Simulation summary

According to DFT (r2SCAN), Ba3PdIn (space group C2/m) has a nearest neighbours (Pd–Pd) of 3.01 Å, a nearest neighbours (Ba–Pd) of 3.13 Å, a nearest neighbours (In–In) of 3.45 Å and a nearest neighbours (Ba–In) of 3.64 Å.

According to r2SCAN+rVV10, RbHfSe3 (space group C2/m) has a nearest neighbours (Se–Se) of 2.34 Å, a nearest neighbours (Hf–Se) of 2.62 Å and a nearest neighbours (Rb–Se) of 3.33 Å.

At the DFT (r2SCAN) level, LaMg4Si2 (space group P42/mnm) shows a nearest neighbours (Mg–Si) of 2.74 Å and a nearest neighbours (La–Si) of 3.25 Å.

At the DFT (r2SCAN) level, MnGa6 (space group P2_1/m) shows a nearest neighbours (Mn–Ga) of 2.45 Å and a nearest neighbours (Ga–Ga) of 2.58 Å.

According to r2SCAN+U, KFe(SeO4)2 (space group R-3) has a nearest neighbours (Se–O) of 1.62 Å, a nearest neighbours (Fe–O) of 2.01 Å and a nearest neighbours (K–O) of 2.96 Å.

According to DFT (r2SCAN), W8Fe (space group I4/mmm) has a nearest neighbours (W–Fe) of 2.70 Å and a nearest neighbours (W–W) of 2.71 Å.

According to DFT (r2SCAN), ZrNbPd14 (space group P4/mmm) has a nearest neighbours (Nb–Pd) of 2.75 Å, a nearest neighbours (Pd–Pd) of 2.76 Å and a nearest neighbours (Zr–Pd) of 2.77 Å.

According to DFT (r2SCAN), SrRhPb (space group C2/m) has a nearest neighbours (Rh–Pb) of 2.69 Å and a nearest neighbours (Sr–Rh) of 2.91 Å.

At the r2SCAN+rVV10 level, BaSeS3 (space group Pnma) shows a nearest neighbours (Se–S) of 2.21 Å and a nearest neighbours (Ba–S) of 3.28 Å.

According to r2SCAN+rVV10, Sr4P2Te (space group Fd-3m) has a nearest neighbours (Sr–P) of 3.04 Å and a nearest neighbours (Sr–Te) of 3.22 Å.

At the DFT (r2SCAN) level, Ag2Ga2Sn (space group P4/mbm) shows a nearest neighbours (Ag–Ga) of 2.74 Å and a nearest neighbours (Sn–Sn) of 3.08 Å.

According to DFT (r2SCAN), Ta4ZnC2As (space group P-6m2) has a nearest neighbours (Ta–C) of 2.18 Å, a nearest neighbours (Ta–As) of 2.63 Å and a nearest neighbours (Ta–Zn) of 2.83 Å.

At the DFT (r2SCAN) level, HfNb8B12 (space group Immm) shows a nearest neighbours (B–B) of 1.81 Å, a nearest neighbours (Nb–B) of 2.37 Å and a nearest neighbours (Hf–B) of 2.47 Å.

At the DFT (r2SCAN) level, HfZr2NiPt2Al3 (space group Amm2) shows a nearest neighbours (Ni–Al) of 2.46 Å, a nearest neighbours (Pt–Al) of 2.72 Å, a nearest neighbours (Hf–Pt) of 2.78 Å and a nearest neighbours (Zr–Pt) of 2.80 Å.

At the r2SCAN+rVV10 level, K2LiHgCl5 (space group Cmc2_1) shows a nearest neighbours (Li–Cl) of 2.27 Å, a nearest neighbours (Hg–Cl) of 2.53 Å and a nearest neighbours (K–Cl) of 3.04 Å.

According to DFT (r2SCAN), Cs2Mo3O9(TeO3) (space group P6_3) has a nearest neighbours (Mo–O) of 1.73 Å, a nearest neighbours (Te–O) of 1.88 Å and a nearest neighbours (Cs–O) of 3.05 Å.